Calculated properties

formula	space group	system	theory	result
MgCd3O4	P-43m, cubic	Na(i)	the study of a defect (r2SCAN, against HSE06's band edges)	defect's formation energy in mid-gap, under the growth that favours it -0.31 eV; interstitial's formation energy in mid-gap, from its element -1.19 eV
Bi7Ta3O18	P1	interstitial S	the study of a defect (r2SCAN, against HSE06's band edges)	defect's formation energy in mid-gap, under the growth that favours it 2.23 eV; interstitial's formation energy in mid-gap, from its element 1.45 eV
BeZnGe2As4	I-42m	interstitial Li	the study of a defect (r2SCAN, against HSE06's band edges)	defect's formation energy in mid-gap, under the growth that favours it 0.36 eV; interstitial's formation energy in mid-gap, from its element -0.72 eV
Cu2ZnSnSe2S2	Fmm2	interstitial O	the study of a defect (r2SCAN, against HSE06's band edges)	defect's formation energy in mid-gap, under the growth that favours it 2.09 eV; interstitial's formation energy in mid-gap, from its element -0.45 eV
scheelite-type YVO4	-	Zn(Y)	the study of a defect (r2SCAN, against HSE06's band edges)	defect's formation energy in mid-gap, under the growth that favours it 1.55 eV
Ag2GeO3	P212121, orthorhombic	S(i)	the study of a defect (r2SCAN, against HSE06's band edges)	defect's formation energy in mid-gap, under the growth that favours it 7.19 eV; interstitial's formation energy in mid-gap, from its element 1.58 eV
In2AlP3	I-4m2, tetragonal	Cu(Al)	the study of a defect (r2SCAN, against HSE06's band edges, with one trapped carrier's self-interaction removed)	defect's formation energy in mid-gap, under the growth that favours it 1.07 eV; defect's formation energy in mid-gap on its cheapest site, under the growth that favours it 1.07 eV
Sr3W2O9	C2/c, monoclinic	Zn(i)	the study of a defect (r2SCAN, against HSE06's band edges, with one trapped carrier's self-interaction removed)	defect's formation energy in mid-gap, under the growth that favours it 0.29 eV; interstitial's formation energy in mid-gap, from its element 0.29 eV
BaSr3O4	Pm-3m, cubic	Cs(Sr)	the study of a defect (r2SCAN, against HSE06's band edges, with one trapped carrier's self-interaction removed)	defect's formation energy in mid-gap, under the growth that favours it -0.31 eV; defect's formation energy in mid-gap on its cheapest site, under the growth that favours it -0.31 eV
Hg2CdTe3	Cc, monoclinic	H(i)	the study of a defect (r2SCAN+rVV10, against HSE06's band edges)	defect's formation energy in mid-gap, under the growth that favours it 1.34 eV
Zn2TeSe	P-4m2, tetragonal	Ag(Zn)	the study of a defect (r2SCAN+rVV10, against HSE06's band edges)	defect's formation energy in mid-gap, under the growth that favours it 0.35 eV
CaTi2O5	Pmmn, orthorhombic	Pd(Ti)	the study of a defect (r2SCAN, against HSE06's band edges)	defect's formation energy in mid-gap, under the growth that favours it 2.71 eV; defect's formation energy in mid-gap on its cheapest site, under the growth that favours it 2.71 eV
Cu2Al2Se3S	C2, monoclinic	Cr(Al)	the study of a defect (r2SCAN, against HSE06's band edges)	defect's formation energy in mid-gap, under the growth that favours it 0.99 eV
OsPtSb6	C2/m, monoclinic	H(i)	the study of a defect (r2SCAN+rVV10, against HSE06's band edges)	defect's formation energy in mid-gap, under the growth that favours it 0.87 eV
La6WO12	R-3	interstitial Fe	the study of a defect (r2SCAN, against HSE06's band edges)	defect's formation energy in mid-gap, under the growth that favours it 0.38 eV; interstitial's formation energy in mid-gap, from its element 0.38 eV
Ti2Sn3O10	Cmm2, orthorhombic	Ir(Sn)	the study of a defect (r2SCAN, against HSE06's band edges)	defect's formation energy in mid-gap, under the growth that favours it 0.56 eV
Ga7AlP8	F-43m, cubic	Co(Al)	the study of a defect (r2SCAN, against HSE06's band edges)	defect's formation energy in mid-gap, under the growth that favours it 1.10 eV; defect's formation energy in mid-gap on its cheapest site, under the growth that favours it 1.10 eV
Sr2Al2O5	Ima2, orthorhombic	Al(i)	the study of a defect (r2SCAN, against HSE06's band edges)	defect's formation energy in mid-gap, under the growth that favours it 1.42 eV; interstitial's formation energy in mid-gap, from its element 0.52 eV
Ba2In2O5	Ima2	Sn on In's site	the study of a defect (r2SCAN, against HSE06's band edges)	defect's formation energy in mid-gap, under the growth that favours it -0.27 eV
Ag2HgSiTe4	I-42m, tetragonal	Cu(i)	the study of a defect (r2SCAN, against HSE06's band edges)	defect's formation energy in mid-gap, under the growth that favours it 0.75 eV; interstitial's formation energy in mid-gap, from its element 0.49 eV
CdZn2Se3	Cc, monoclinic	P(Se)	the study of a defect (r2SCAN+rVV10, against HSE06's band edges, with one trapped carrier's self-interaction removed)	defect's formation energy in mid-gap, under the growth that favours it 0.59 eV; defect's formation energy in mid-gap on its cheapest site, under the growth that favours it 0.59 eV
InNbO4	P2/c, monoclinic	Cu(i)	the study of a defect (r2SCAN, against HSE06's band edges, with one trapped carrier's self-interaction removed)	defect's formation energy in mid-gap, under the growth that favours it 1.34 eV; mid-gap cost of interstitial Cu from its element 1.34 eV
Ag2SiSe3	Cmc21, orthorhombic	As(Se)	the study of a defect (r2SCAN+rVV10, against HSE06's band edges)	defect's formation energy in mid-gap, under the growth that favours it 0.30 eV
CuZn2GaTe4	I-42m	Zn on Ga's site	the study of a defect (r2SCAN, against HSE06's band edges)	defect's formation energy in mid-gap, under the growth that favours it -0.21 eV